DFT results

Calculations on Zr4CdSiC2 (P-6m2) with LDA (remark: doubtful: it includes the strain energy of another functional's geometry) yield a formation energy per atom of -0.74 eV per atom.
Calculations on NS (P21/c) (at 6 GPa) with r2SCAN+D3(BJ) (remark: without LO-TO splitting) yield an ω_max(Γ) of 979 cm⁻¹.
Calculations on In₂Ag₃Ni (Pm, #6) (with the lattice vectors of AuAg₃In₂) with r2SCAN yield an electronic DOS in a window of about ±0.2 eV centered on the Fermi energy of 0.362 states/eV per atom, a ħω_p (directional average) of 5.409 eV and an orientationally averaged ρλ figure of merit of 13.51 10⁻¹⁶ Ω m².
Calculations on HfZrTiN3 (P-6m2) with PBEsol yield a bulk modulus B0 of 273 GPa.
With optB88-vdW, we obtain for Ti3Mo2 (R-3m) a formation energy per atom of -0.13 eV per atom.
Calculations on CsCl-type InPd (uniaxial [111] strain of +2.25%) with MACE-MPA-0 (machine-learned potential) (remark: without LO-TO splitting) yield an ω_max(Γ) of 135 cm⁻¹.
With r2SCAN, we obtain for CuLuYO₂ (I4mm, #107) (remark: without LO-TO splitting) an ω_max(Γ) of 557 cm⁻¹.
With PET-OMat-S (machine-learned potential), we obtain for PtRhGe (F-43m, #216) (remark: without LO-TO splitting) an ω_max(Γ) of 235 cm⁻¹.